Calculations on Ta4Co7Ni (C2/m) with EAM (force field) (remark: without LO-TO splitting) yield a highest zone-center phonon frequency of 423 cm⁻¹. With DFT-PBE, we obtain for MoNiSi (F-43m) (fixed TaNiSi cell) (remark: without LO-TO splitting) a highest zone-center phonon frequency of 265 cm⁻¹. With MACE-MPA-0 (machine-learned potential), we obtain for Hf4WC5 (R-3m) (remark: without LO-TO splitting) a highest zone-center phonon frequency of 685 cm⁻¹. With MACE-MPA-0 (machine-learned potential), we obtain for Fe3Co5 (Pm) (remark: doubtful; without LO-TO splitting) a highest zone-center phonon frequency of 290 cm⁻¹. Calculations on Zn2TiGeO6 (R3) with rigid-ion Morse (force field) (remark: without LO-TO splitting) yield a highest zone-center phonon frequency of 833 cm⁻¹. With EAM (force field), we obtain for PtCuAl2 (P-3m1) (remark: without LO-TO splitting) a highest zone-center phonon frequency of 265 cm⁻¹. Calculations on hexagonal tantalum diboride (biaxially strained by +0.75% in the (0001) plane) with DFT-PBE (remark: without LO-TO splitting) yield a highest zone-center phonon frequency of 767 cm⁻¹. With PET-OMat-S (machine-learned potential), we obtain for thallium bismuth disulfide (TlBiS2) (R-3m) (+1.5% biaxial strain parallel to (0001), zero out-of-plane strain) (remark: without LO-TO splitting) a highest zone-center phonon frequency of 228 cm⁻¹. With DFT-PBEsol, we obtain for a free-standing 2D crystal of tantalum disulphide (TaS2) (in-plane ε_xx = ε_yy = +2%) (remark: without LO-TO splitting) a highest zone-center phonon frequency of 388 cm⁻¹. With DFT-PBEsol, we obtain for KCdSb (P4/nmm) (-3% biaxial strain in the (001) plane, other dimensions held) (remark: without LO-TO splitting) a highest zone-center phonon frequency of 155 cm⁻¹. With DFT-PBEsol, we obtain for SnPbSeTe (P4/mmm) (remark: without LO-TO splitting) a highest zone-center phonon frequency of 100 cm⁻¹. With SevenNet-l3i5+D3(BJ) (machine-learned potential), we obtain for AlInGa2O6 (P-3m1) (remark: without LO-TO splitting) a highest zone-center phonon frequency of 653 cm⁻¹.